{"compound": "C10H8Cl2CuI2N2", "space_group": "P-1", "system": "+1.5% uniaxial strain along [100], other dimensions held", "method": "PBEsol+DMFT", "largest long-lived d-shell local moment in the paramagnetic state [μB]": 0.702, "instantaneous d-shell moment (maximum over sites) [μB]": 0.857}
{"compound": "HfVSb", "space_group": "I4/mmm", "system": "+1% (110) biaxial strain", "method": "PBEsol+DMFT", "largest long-lived d-shell local moment in the paramagnetic state [μB]": 0.249, "instantaneous d-shell moment (maximum over sites) [μB]": 1.856, "mass enhancement m*/m": 1.232}
{"compound": "SnVS2Se2", "space_group": "P-6m2", "method": "PBEsol+DMFT", "largest long-lived d-shell local moment in the paramagnetic state [μB]": 0.786, "instantaneous d-shell moment (maximum over sites) [μB]": 1.973, "mass enhancement m*/m": 1.486}
{"compound": "Sc4RhAu2Ga", "space_group": "R-3m", "method": "PBEsol+DMFT", "largest long-lived d-shell local moment in the paramagnetic state [μB]": 0.030, "instantaneous d-shell moment (maximum over sites) [μB]": 1.177, "mass enhancement m*/m": 1.009}
{"compound": "MnIrCoSn", "space_group": "F-43m", "method": "PBEsol+DMFT", "largest long-lived d-shell local moment in the paramagnetic state [μB]": 3.767, "instantaneous d-shell moment (maximum over sites) [μB]": 3.892}
{"compound": "VFeNi2", "space_group": "P4/mmm", "method": "PBEsol+DMFT", "largest long-lived d-shell local moment in the paramagnetic state [μB]": 0.656, "instantaneous d-shell moment (maximum over sites) [μB]": 1.895, "mass enhancement m*/m": 1.698}
{"compound": "VOCl2", "space_group": "C2/m", "method": "PBEsol+DMFT", "largest long-lived d-shell local moment in the paramagnetic state [μB]": 1.050, "instantaneous d-shell moment (maximum over sites) [μB]": 1.648}
{"compound": "TaIrCo4", "space_group": "F-43m", "system": "-0.75% (001) biaxial strain", "method": "PBEsol+DMFT", "largest long-lived d-shell local moment in the paramagnetic state [μB]": 0.517, "instantaneous d-shell moment (maximum over sites) [μB]": 1.515, "mass enhancement m*/m": 1.713}